Calculated properties

## bare Rh(111) slab, surface Rh atom (bonded to H and 9 Rh; 0.1 Å above the adsorbate-free surface's top heavy atom) beside intact adsorbed SiMe3(NHSiMe3), adsorbate coverage of 1.01 per nm²
PBEsol ΔSCF on r2SCAN+rVV10 geometries results
remark: its lab check passed, but had no case like this; at best metastable, as a reacted form is lower
Rh 3d5/2 core-electron binding energy (CEBE) from E$_{F}$ on a scale anchored to one measured line: 306.88 eV
ΔBE(Rh 3d5/2) vs. the substrate peak: -0.34 eV

## one Ti atom on free-standing monolayer 1T-PtSe2 with two Se vacancies, one in each face and as close as they can be
RPBE on r2SCAN+rVV10 geometries results
remark: not checked against measurements; may not be converged; a trap on the path costs more to leave
cross-layer diffusion barrier starting at the landing site: 0.29 eV